formula & system & method & remark & initial-state O 1s core-level binding energy shift relative to the O average in the defect-free film [eV] & initial-state O 1s core-level binding energy shift relative to the same atom in the defect-free structure [eV] \\
\hline
amorphous-phase Ga$_{2}$O$_{3}$ & O atom (bonded to 3 Ga; 2.91 Å from the defect) at interstitial H (charge +1; as a hydroxyl; nearest metals Ga at 2.4 Å, Ga at 2.5 Å, Ga at 3.0 Å, Ga at 3.1 Å and Ga at 3.2 Å) & r²SCAN & not checked against measurements; a learned potential made the glass; without the cell's charged background, about 0.2 eV higher per unit of positive charge; with the core hole its sign may differ & 0.76 & 0.17 \\
amorphous Ga-Zn oxide (Ga:Zn = 1:2) & O atom (bonded to 2 Ga and 1 Zn; 2.80 Å from the defect) at interstitial H (charge -1; as H on metal; nearest metals Zn at 1.7 Å, Zn at 1.8 Å, Zn at 1.9 Å, Zn at 2.6 Å and Zn at 3.3 Å) & r²SCAN & not checked against measurements; a learned potential made the glass; usually not the lowest form at this charge; without the cell's charged background, about 0.2 eV higher per unit of positive charge; with the core hole its sign may differ & 0.14 & 0.15 \\
amorphous In-Zn oxide (In:Zn = 5:1) & O atom (bonded to 3 In; 3.41 Å from the defect) at interstitial H (charge -1; as H on metal; nearest metals In at 1.9 Å, In at 1.9 Å, In at 2.3 Å, In at 3.0 Å and Zn at 3.6 Å) & r²SCAN & not checked against measurements; a learned potential made the glass; usually not the lowest form at this charge; without the cell's charged background, about 0.2 eV higher per unit of positive charge; with the core hole its sign may differ & -0.75 & 0.11 \\
amorphous oxide with a metal composition of In:Ga:Zn = 1:4:1 & O atom (neighbours Ga at 1.85 Å (which has 4 O), Ga at 1.88 Å (4 O), Ga at 1.89 Å (5 O); 3.83 Å from the defect) at an O vacancy (charge +2; the missing O was bonded to 1 In and 2 Ga; nearest metals Ga at 2.1 Å, In at 2.1 Å, Ga at 2.6 Å, Ga at 3.0 Å and In at 3.5 Å) & r²SCAN & not checked against measurements; a learned potential made the glass; without the cell's charged background, about 0.2 eV higher per unit of positive charge; with the core hole its sign may differ & 0.46 & 1.21 \\
indium gallium oxide (amorphous, 1 In per 1 Ga) & O atom (bonded to 2 In and 1 Ga; 2.78 Å from the defect) at an O vacancy (charge 0; the missing O was bonded to 3 In and 1 Ga; nearest metals Ga at 1.5 Å, In at 2.0 Å, In at 2.4 Å, In at 2.5 Å and Ga at 3.5 Å) & r²SCAN & not checked against measurements; a learned potential made the glass; with the core hole its sign may differ & -0.39 & -0.05 \\
indium zinc oxide (amorphous, 1 In per 2 Zn) & O atom (bonded to 4 Zn; 3.22 Å from the defect) at an O vacancy (charge +2; the missing O was bonded to 1 In and 3 Zn; nearest metals Zn at 2.5 Å, In at 2.8 Å, Zn at 2.9 Å, Zn at 3.0 Å and Zn at 3.1 Å) & r²SCAN & not checked against measurements; a learned potential made the glass; without the cell's charged background, about 0.2 eV higher per unit of positive charge; with the core hole its sign may differ & 0.23 & 0.12 \\
amorphous oxide with a metal composition of In:Ga:Zn = 3:1:1 & O atom (bonded to 3 In and 1 Zn; 2.64 Å from the defect) at an O vacancy (charge 0; the missing O was bonded to 2 In and 2 Zn; nearest metals Zn at 1.4 Å, Zn at 1.5 Å, In at 2.4 Å, In at 2.6 Å and Zn at 3.6 Å) & r²SCAN & not checked against measurements; a learned potential made the glass; with the core hole its sign may differ & 0.30 & 0.22 \\
gallium zinc oxide (amorphous, 1 Ga per 1 Zn) & O atom (bonded to 2 Ga; to 2 Ga and 1 Zn without the defect; 1.58 Å from the defect) at interstitial H (charge -1; as a hydroxyl; nearest metals Zn at 2.2 Å, Ga at 2.5 Å, Zn at 2.5 Å, Zn at 2.7 Å and Ga at 3.0 Å) & r²SCAN & not checked against measurements; a learned potential made the glass; metals trap two of the electrons; without the cell's charged background, about 0.2 eV higher per unit of positive charge; with the core hole its sign may differ & -0.69 & -0.81 \\
amorphous InGaZnO4 (cooled at 270 K/ps) & O atom (bonded to 2 In and 2 Zn; 3.50 Å from the defect) at an O vacancy with one H 4.6 Å away (charge +1; as H on metal; the missing O was bonded to 1 In and 3 Zn; the metals nearest to the vacant site are Zn at 1.9 Å, Zn at 2.3 Å, In at 2.6 Å, Zn at 2.9 Å and Ga at 3.2 Å) & r²SCAN & not checked against measurements; a learned potential made the glass; includes a lasting rearrangement of the glass; without the cell's charged background, about 0.2 eV higher per unit of positive charge; with the core hole its sign may differ & -0.81 & -0.28 \\
gallium zinc oxide (amorphous, 2 Ga per 1 Zn) & O atom (bonded to 3 Ga; 3.32 Å from the defect) at an O vacancy (charge 0; the missing O was bonded to 2 Ga and 2 Zn; nearest metals Zn at 1.6 Å, Zn at 1.6 Å, Ga at 1.9 Å, Ga at 2.5 Å and Ga at 3.5 Å) & r²SCAN & not checked against measurements; a learned potential made the glass; with the core hole its sign may differ & -0.20 & 0.19 \\
amorphous oxide with a metal composition of In:Ga:Zn = 2:1:3 & O atom (bonded to 2 In and 2 Ga; 3.65 Å from the defect) at interstitial H (charge -1; as a hydroxyl; nearest metals Zn at 2.3 Å, In at 2.5 Å, Zn at 2.6 Å, In at 2.8 Å and In at 2.8 Å) & r²SCAN & not checked against measurements; a learned potential made the glass; it may ionize in a larger cell; metals trap two of the electrons, and in HSE06 such forms are almost never as stable as charge +1; without the cell's charged background, about 0.2 eV higher per unit of positive charge; with the core hole its sign may differ & -0.17 & 0.05 \\
gallium zinc oxide (amorphous, 5 Ga per 1 Zn) & O atom (bonded to 3 Ga; 2.89 Å from the defect) at an O vacancy holding one H (charge -1; as H on metal; the missing O was bonded to 3 Ga and 1 Zn; nearest metals Ga at 1.6 Å, Ga at 1.7 Å, Ga at 2.3 Å, Zn at 2.6 Å and Ga at 3.4 Å) & r²SCAN & not checked against measurements; a learned potential made the glass; metals trap two of the electrons; without the cell's charged background, about 0.2 eV higher per unit of positive charge; with the core hole its sign may differ & -0.58 & -0.25 \\
amorphous oxide with a metal composition of In:Ga:Zn = 10:1:1 & O atom (bonded to 4 In; 2.92 Å from the defect) at an O vacancy holding one H (charge -1; as H on metal; the missing O was bonded to 3 In; nearest metals In at 1.8 Å, In at 2.2 Å, In at 2.2 Å, In at 2.9 Å and In at 3.6 Å) & r²SCAN & not checked against measurements; a learned potential made the glass; it may ionize in a larger cell; metals trap two of the electrons, and in HSE06 such forms are almost never as stable as charge +1; without the cell's charged background, about 0.2 eV higher per unit of positive charge; with the core hole its sign may differ & 0.00 & -0.14 \\
indium gallium oxide (amorphous, 1 In per 5 Ga) & O atom (bonded to 2 In and 1 Ga; 2.55 Å from the defect) at an O vacancy holding one H (charge +1; as H on metal; the missing O was bonded to 1 In and 2 Ga; nearest metals Ga at 1.7 Å, In at 2.1 Å, Ga at 2.3 Å, Ga at 3.2 Å and Ga at 3.4 Å) & r²SCAN & not checked against measurements; a learned potential made the glass; without the cell's charged background, about 0.2 eV higher per unit of positive charge; with the core hole its sign may differ & 0.17 & 0.20 \\
amorphous oxide with a metal composition of In:Ga:Zn = 2:3:1 & O atom (bonded to 2 In and 2 Ga; 2.60 Å from the defect) at an O vacancy with one H 5.5 Å away (charge +1; as H on metal; the missing O was bonded to 1 In and 2 Ga; the metals nearest to the vacant site are Ga at 1.8 Å, Ga at 2.1 Å, In at 2.3 Å, Ga at 2.8 Å and Ga at 3.3 Å) & r²SCAN & not checked against measurements; a learned potential made the glass; without the cell's charged background, about 0.2 eV higher per unit of positive charge; with the core hole its sign may differ & 0.74 & -0.02 \\
amorphous oxide with a metal composition of In:Ga:Zn = 1:3:6 & O atom (bonded to 2 Ga and 1 Zn; 3.74 Å from the defect) at interstitial H (charge +1; as a hydroxyl; nearest metals Zn at 2.2 Å, Zn at 2.4 Å, Ga at 2.4 Å, In at 2.7 Å and Zn at 2.8 Å) & r²SCAN & not checked against measurements; a learned potential made the glass; without the cell's charged background, about 0.2 eV higher per unit of positive charge; with the core hole its sign may differ & 0.04 & 0.05 \\
indium gallium oxide (amorphous, 3 In per 1 Ga) & O atom (bonded to 4 In; to 3 In without the defect; 3.63 Å from the defect) at interstitial H (charge -1; as H on metal; nearest metals Ga at 1.6 Å, In at 2.4 Å, In at 3.1 Å, In at 3.3 Å and Ga at 3.6 Å) & r²SCAN & not checked against measurements; a learned potential made the glass; usually not the lowest form at this charge; includes a lasting rearrangement of the glass; without the cell's charged background, about 0.2 eV higher per unit of positive charge; with the core hole its sign may differ & 0.29 & 0.28 \\
indium zinc oxide (amorphous, 1 In per 1 Zn) & O atom (bonded to 2 In and 2 Zn; 2.90 Å from the defect) at an O vacancy (charge 0; the missing O was bonded to 3 In and 1 Zn; nearest metals Zn at 1.6 Å, In at 2.0 Å, In at 2.0 Å, In at 2.9 Å and In at 3.1 Å) & r²SCAN & not checked against measurements; a learned potential made the glass; with the core hole its sign may differ & 0.27 & 0.08 \\
amorphous oxide with a metal composition of In:Ga:Zn = 1:2:1 & O atom (of a hydroxyl; neighbours Ga at 1.84 Å (which has 4 O), In at 2.11 Å (6 O); H at 1.002 Å; 1.0 Å from the defect) at an O vacancy holding two H (charge +2; as one H on metal and a hydroxyl; the missing O was bonded to 1 In, 1 Ga and 1 Zn; nearest metals Zn at 1.9 Å, Ga at 2.1 Å, In at 2.9 Å, Ga at 3.3 Å and Ga at 3.3 Å) & r²SCAN & not checked against measurements; a learned potential made the glass; without the cell's charged background, about 0.2 eV higher per unit of positive charge; with the core hole its sign may differ & 0.72 & 0.72 \\
indium gallium oxide (amorphous, 2 In per 1 Ga) & O atom (bonded to 2 In and 1 Ga; 2.53 Å from the defect) at an O vacancy (charge 0; the missing O was bonded to 4 In; nearest metals In at 1.8 Å, In at 1.9 Å, In at 2.4 Å, In at 2.5 Å and Ga at 3.5 Å) & r²SCAN & not checked against measurements; a learned potential made the glass; with the core hole its sign may differ & 0.00 & 0.16 \\
amorphous In-Ga-Zn oxide (In:Ga:Zn = 3:2:1) & O atom (bonded to 1 In, 1 Ga and 1 Zn; 3.52 Å from the defect) at an O vacancy (charge +2; the missing O was bonded to 1 In, 2 Ga and 1 Zn; nearest metals In at 2.3 Å, Zn at 2.4 Å, Ga at 2.6 Å, Ga at 2.7 Å and Ga at 3.1 Å) & r²SCAN & not checked against measurements; a learned potential made the glass; without the cell's charged background, about 0.2 eV higher per unit of positive charge; with the core hole its sign may differ & -0.30 & -0.13 \\
indium gallium oxide (amorphous, 1 In per 2 Ga) & O atom (bonded to 3 Ga; 3.56 Å from the defect) at interstitial H (charge -1; as H on metal; nearest metals In at 1.9 Å, In at 2.0 Å, Ga at 3.2 Å, Ga at 3.2 Å and In at 3.5 Å) & r²SCAN & not checked against measurements; a learned potential made the glass; usually not the lowest form at this charge; includes a lasting rearrangement of the glass; without the cell's charged background, about 0.2 eV higher per unit of positive charge; with the core hole its sign may differ & -0.40 & 0.02 \\
amorphous-phase In$_{2}$O$_{3}$ & O atom (bonded to 3 In; 3.16 Å from the defect) at interstitial H (charge -1; as H on metal; nearest metals In at 1.9 Å, In at 2.8 Å, In at 2.8 Å, In at 3.1 Å and In at 3.5 Å) & r²SCAN & not checked against measurements; a learned potential made the glass; usually not the lowest form at this charge; without the cell's charged background, about 0.2 eV higher per unit of positive charge; with the core hole its sign may differ & -0.53 & -0.07 \\
indium zinc oxide (amorphous, 2 In per 1 Zn) & O atom (bonded to 3 In; 3.77 Å from the defect) at interstitial H (charge -1; as H on metal; nearest metals In at 1.8 Å, In at 1.8 Å, In at 3.2 Å, In at 3.5 Å and In at 3.6 Å) & r²SCAN & not checked against measurements; a learned potential made the glass; usually not the lowest form at this charge; includes a lasting rearrangement of the glass; without the cell's charged background, about 0.2 eV higher per unit of positive charge; with the core hole its sign may differ & -0.17 & 0.00 \\
gallium zinc oxide (amorphous, 1 Ga per 5 Zn) & O atom (bonded to 1 Ga and 2 Zn; 2.76 Å from the defect) at an O vacancy (charge +2; the missing O was bonded to 2 Ga and 1 Zn; nearest metals Ga at 2.1 Å, Zn at 2.6 Å, Zn at 3.0 Å, Ga at 3.3 Å and Zn at 3.4 Å) & r²SCAN & not checked against measurements; a learned potential made the glass; without the cell's charged background, about 0.2 eV higher per unit of positive charge; with the core hole its sign may differ & 0.53 & 0.71 \\
indium zinc oxide (amorphous, 1 In per 3 Zn) & O atom (bonded to 2 In and 1 Zn; to 2 In and 2 Zn without the defect; 2.19 Å from the defect) at an O vacancy (charge +2; the missing O was bonded to 2 In and 2 Zn; nearest metals In at 2.4 Å, In at 2.5 Å, Zn at 2.5 Å, Zn at 2.9 Å and Zn at 2.9 Å) & r²SCAN & not checked against measurements; a learned potential made the glass; without the cell's charged background, about 0.2 eV higher per unit of positive charge; with the core hole its sign may differ & 0.28 & 0.02 \\
amorphous oxide with a metal composition of In:Ga:Zn = 2:1:2 & O atom (bonded to 3 In and 1 Zn; 3.60 Å from the defect) at interstitial H (charge -1; as H on metal; nearest metals Zn at 1.7 Å, Zn at 1.7 Å, In at 3.2 Å, In at 3.2 Å and Zn at 3.5 Å) & r²SCAN & not checked against measurements; a learned potential made the glass; usually not the lowest form at this charge; without the cell's charged background, about 0.2 eV higher per unit of positive charge; with the core hole its sign may differ & 0.36 & -0.11 \\